(100) Hg2ZnSTe2 surface (I-4m2, No. 119), 8.7 Å thick layer; PET-OMAD-S+D3(BJ) (machine-learned potential); surface energy γ: 0.43 J m⁻²
(010) CsAsH surface (C2/m, No. 12), 8.5 Å thick layer; HSEsol; theoretical smallest direct gap: 0.583 eV
TiSi2 (P3212, No. 153), point defect Ni_Ti, substituted fraction x = 1/9; r²SCAN+rVV10; energy of substitution: 2.01 eV
fergusonite YNbO4 (C2/c, No. 15), point defect Cd_Nb, substituted fraction x = 1/4; r2SCAN meta-GGA; energy of substitution: 11.99 eV
YScAs2O8 (I-4m2, No. 119), point defect V_As[0] (site 2 of 2), 36-atom simulation cell; HLE17; total spin magnetic moment of the cell: 1.032 μB; largest local magnetic moment (spin contribution): 0.269 μB
Ta4WMo3 (Pmmm, No. 47), point defect V_Mo[0] (site 1 of 2), 32-atom simulation cell; DFT (PBEsol); D(E) averaged from about 0.4 eV below to about 0.4 eV above EF: 0.808 states/eV per atom
AlAsSiS, point defect Ga_Al in a sheet, substituted fraction x = 1/12; HSE06 hybrid DFT; unit-cell parameter a: 3.640 Å; vertical height h between the lowest and highest atoms: 4.522 Å; mean dopant–neighbour distance over the 4 closest atoms: 2.381 Å; relative change in area per atom: 0.068 %
Y2RuFe3 (P63/mmc, No. 194), point defect Zr_Y, dopant: Zr, 25%; DFT (PBEsol); unit-cell parameter a: 4.997 Å; c: 8.504 Å; mean dopant–neighbour distance over the 16 closest atoms: 2.985 Å; atomic volume change ΔΩ/Ω0: -1.976 %
Sc2NiAs (Amm2); MACE-MPA-0 (machine-learned potential); K0: 100 GPa
(11-20) PtPd2Te6 surface (R-3, No. 148), 10.5 Å thick layer; PET-MAD-S 1.6 (machine-learned potential); surface energy γ: 0.38 J m⁻²
In4AlAs3Sb2 (R3m, No. 160); DFT (PBEsol); theoretical band gap Eg: 0.00 eV
(100) V3Ga2 surface (P4/mbm, No. 127), 13.0 Å thick layer; HISS; theoretical band gap Eg: 0.00 eV